MgRb2CsBr5 in Immm, No. 71, +0.75% (100) biaxial strain
functional: PBEsol+D3(BJ)
calculated bandgap energy: 3.71 eV

ZnLiAs in P63/mmc, No. 194
functional: r²SCAN
me*: 0.11 m0